r²SCAN+rVV10 predicts that Si-doped t-Hf$_{0.25}$Zr$_{0.75}$O$_2$ (P42/nmc, 6.25% Si on cation sites) (stress-free, one quasi-random Zr23Hf7Si2O64 cell) has a Q$_{Bader}$(Si), mean of 3.30 e, a Q$_{Bader}$(Zr), mean of 2.70 e, a Q$_{Bader}$(Hf), mean of 2.74 e and a Q$_{Bader}$(O), mean of -1.37 e. r²SCAN-D4/SMD//B3LYP-D4 predicts that the aqueous cleavage of the Si-O bond of SiH3-OH by F⁻ (3 further explicit waters, etchant at 1 mol/L, associative path) (remark: this method missed its lab check) has a relative Gibbs energy of the post-reaction complex (25 °C, separated reactants as zero) of 76.8 kJ/mol. rev-vdW-DF2 gives a single Sb atom adsorbed on clean TaC(100) (remark: the same calculation in r2SCAN+rVV10 missed its lab check on barriers) a minimum activation energy for surface diffusion by hopping of 0.895 eV. r²SCAN predicts that Ca on In's site in wurtzite InN (space group P63mc) has a number of unpaired spins in charge state 0 of 1 and a number of unpaired spins in charge state -1 of 0.0. RPBE-D3//r²SCAN+rVV10 predicts that SiMe3(NHSiMe3) adsorbed on bare bixbyite Y2O3(111) (coverage 0.52 per nm², intact) (remark: not checked against measurements) has an adsorption energy (negative if bound) of -1.41 eV. rev-vdW-DF2 gives a Sb monomer on the bare TiN(111) surface with Ti termination (remark: the program warned about an electronic state) a shortest interatomic distance to Ti at the equilibrium adsorption site (lowest in energy) of 2.78 Å, a perpendicular height over the clean surface's highest atom, in the most favorable site of 2.18 Å, a Bader charge in the most favourable adsorption site of -0.94 e and an adatom local spin magnetic moment, magnitude, by Hirshfeld analysis at the energetically most favourable site of 0.02 μ_B. r²SCAN on r²SCAN+rVV10 geometries gives the adsorbed product of the step NH3 → NH2* + H* (NH3 dissociates at a bond to H) on adsorbate-free β-Ga$_2$O$_3$(010) (coverage 0.73 per nm²) (remark: the surface is metastable, as it has a lower form; the product may have lower forms) an E$_{vac}$(with adsorbate) − E$_{vac}$(without adsorbate) of -0.81 eV. r²SCAN on r²SCAN+rVV10 geometries predicts that 2H-MoSe$_2$ (P63/mmc) containing 2.0×10²¹ cm⁻³ substitutional Sb_Se defects (6.25% of Se sites) (bulk layered crystal, periodic array of neutral dopants, at the undoped r2SCAN+rVV10 lattice, no spin-orbit coupling) (remark: not checked against measurements) has a Fermi level depth below the valence band maximum (undoped host, rigid-band approximation, same hole concentration) of 0.466 eV and a density of states at the Fermi energy for a rigid-band model of the pristine host with equal hole density of 1.3e+22 per eV per cm³. RPBE on r²SCAN geometries predicts that a single interstitial Bi atom in a-Ni$_{60}$Nb$_{40}$ (relaxed from the largest voids, mean over sites) (remark: not checked against measurements; a learned potential made the glass) has a solution energy with bulk bismuth as the reference state of 1.93 eV. PBEsol at r²SCAN's lattice gives the complex formed by substitutional chlorine on the oxygen site and substitutional silicon on the zirconium site (Cl$_\text{O}$–Si$_\text{Zr}$) in m-ZrO$_2$ (charge +1, at a 3-fold site of O, C1 symmetry, atom: the defect's Si, with 5 O and 1 Cl as neighbours) a largest wavenumber from the one-atom partial Hessian (rest of the lattice frozen) of 510 cm^-1. PBE0-D3(BJ)/SMD//B3LYP-D4 predicts that the aqueous reaction H2O2 + Hf(OH)3(NH2) → NH3 + Hf(OH)3(OOH) (undissociated molecules at 1 mol/L in pure water, no explicit solvent) (remark: checked against only a few measurements) has a ΔG at 25 °C of -67.5 kJ/mol. PBE0-D3(BJ)/SMD//B3LYP-D4 gives the aqueous cleavage of the Hf-N bond of Hf(NH2)3-NHHf(NH2)3 (a cluster model of a nitrogen-rich nitride of Hf) by H2O2 (keeping its O-O bond) (3 further explicit waters, etchant at 1 mol/L, a path on which the metal first binds the new group) (remark: this method missed its lab check; includes the metal's uptake of water; the metal may hold too few waters; forms with a further bridge, which can be much lower, were left out) a Gibbs energy ΔG of transition state 2 (transfer of hydrogen) relative to the infinitely separated reactants at 25 °C of -397.3 kJ/mol. r²SCAN+rVV10//rev-vdW-DF2 gives the reaction Hdmap* → dmap* + H* on Al/Cu-terminated η2-CuAl(001) (axes b < c < a) (Hdmap: 1-dimethylamino-2-propanol, dmap: 1-dimethylamino-2-propoxide) (remark: the same calculation in rev-vdW-DF2 missed its lab check) an activation barrier relative to the adsorbed reactant of 0.43 eV and a TS energy vs. gas-phase reactant of -1.25 eV. optB88-vdW//rev-vdW-DF2 gives HCOOH* → COOH* + H* on Ru(0001) with 3.1 nm⁻² of preadsorbed N,N'-dimethylacetamidinate (1.59 nm² cell, Me-amd: N,N'-dimethylacetamidinate) (remark: the same calculation in rev-vdW-DF2 missed its lab check on clean surfaces' barriers) an activation barrier relative to the adsorbed reactant of 0.49 eV and an activation energy of the reverse reaction from the separately adsorbed products of 1.22 eV. PBEsol ΔSCF on r²SCAN+rVV10 geometries gives a surface O atom (bonded to 2 Hf, and to Si of the adsorbate; 0.1 Å below the adsorbate-free surface's top heavy atom) beside reacted Si(OEt)4 (split into C6H15O3Si (on Hf and O) and C2H5O (on Hf)) on fluorinated (001) surface of monoclinic HfO$_2$ with a bridging F coverage of 7.6 nm⁻² (coverage 0.95 per nm²) (remark: its lab check passed, but had no case like this; one of several forms of this termination; the surface is metastable, as it has a lower form; other products may be lower) an O 1s core ionization energy (relative to the vacuum level of the surface with no adsorbate, calibrated using one experimental peak) of 537.48 eV and an O 1s binding energy shift relative to the substrate peak of 0.96 eV. HISS gives a-In-Ga-O (In:Ga = 2:1) containing an O_i defect (remark: a learned potential made the glass; not checked against measurements; it may sooner change its charge at some sites; a lower hop is often missed) a standard deviation over sites of the lowest single-hop barrier (charge -2, the spare oxide ion moves on) of 0.40 eV. RPBE on rescaled r²SCAN geometries predicts that a freestanding NW (wire axis ∥ [010], D = 1.35 nm) of PtSi (space group Pnma) (34 atoms per repeat, as Pt17Si17) (remark: this method missed its lab check on elements' work functions) has a Φ of 4.69 eV. r²SCAN+rVV10 gives the reaction Si-N + CH3OH → Si-OCH3 + H-N of one molecule with one Si-N bond in amorphous-phase Si$_2$N$_2$O (at one 1.72 Å bond picked for a low transition state, with the attacked Si bonded to 1 O and 3 N, and the leaving N to 3 Si at angles of 87° and 122° to the bond) (remark: this method missed its lab check on reaction energies; a learned potential made the glass; the attacked bond doesn't fully break) a Gibbs free energy of reaction at 25 °C with each gas at 1 bar of 0.89 eV, a Gibbs free energy of reaction at 400 °C with each gas at 1 bar of 1.66 eV and a Gibbs free energy of reaction at 900 °C with each gas at 1 bar of 2.64 eV. r²SCAN ΔSCF on r²SCAN+rVV10 geometries predicts that an F atom (in C5HF6O2; bonded to C; one of 6 alike) of reacted hexafluoroacetylacetone (enol) (split into C5HF6O2 (on In) and H (on O)) on hydroxylated bixbyite In$_2$O$_3$(111) substrate with 3.4 × 10¹⁴ bridging OH groups/cm² (coverage 0.56 per nm²) (remark: not checked against measurements; other products may be lower) has a core-level F 1s binding-energy shift relative to F bonded to C in gaseous Hhfac, a mean over 6 such atoms of -1.94 eV, an initial-state part of the F 1s shift (relative to F bonded to C in gaseous Hhfac, a mean over 6 such atoms) of -0.79 eV and a final-state (screening) part of the F 1s shift (relative to F bonded to C in gaseous Hhfac, a mean over 6 such atoms) of -1.15 eV. HSE06 ΔSCF on r²SCAN+rVV10 geometries gives a Si atom (in C3H9Si; bonded to 3 C, and to O of the surface) of reacted SiMe3Cl (split into C3H9Si (on O) and Cl (on Sn)) on bare rutile-phase SnO$_2$ (110) substrate (coverage 0.78 per nm²) (remark: not checked against measurements; other products may be lower) a Si 2p3/2 binding energy shift relative to Si bonded to 3 C and one Cl in gas-phase SiMe3Cl of -0.22 eV. GGA-PBEsol gives B diffusion along the coincidence interface of Rh(111) with Ti(0001) (matched at 16:13 surface cells, rotated by 13.9°, Ti strained by 1.6% and 1.6%) (remark: the same calculation in r2SCAN missed its lab check; an idealized interface) an E$_m$(B_i) along [$\bar{1}$01] of 1.53 eV and an E$_m$(B_i) along [1$\bar{2}$1] of 1.53 eV. r²SCAN+rVV10 on rev-vdW-DF2 geometries predicts that an ordered monolayer of the amine C18H39N (R-NH2 → RNH2*, R = octadecyl) on clean Rh(111) (4.6 molecules per nm², 2 per cell) (remark: not checked against measurements) has a ΔE$_{rxn}$ per molecule (vs uncoated surface + gas, negative if favourable) of -2.64 eV and a work function of the bare surface of 5.25 eV. harmonic transition-state theory on RPBE//rev-vdW-DF2 predicts that the decomposition Al(CH$_3$)$_2$Cl$_2$* → Al(CH$_3$)Cl$_2$* + CH$_3$* on θ-CuAl$_2$(101) with Al/Cu termination (remark: DFT didn't follow the whole path) has a log10(k$_f$/s⁻¹) at 200 °C of 4.2, a log10(k$_f$/s⁻¹) at 300 °C of 5.6, a log10(k$_f$/s⁻¹) at 400 °C of 6.6 and a log10(k$_{rev}$/s⁻¹) at 300 °C, per site at unit coverages of 3.6. RPBE on rescaled rev-vdW-DF2 geometries predicts that inward diffusion of P at the Cu(100) surface (1.7 P atoms/nm², from its most stable site on the surface to that 2.15 to 4.3 Å deep) (remark: not checked against measurements; the saddle leads to a state with a displaced host atom) has an overall classical barrier height (ZPE excluded) of 2.92 eV.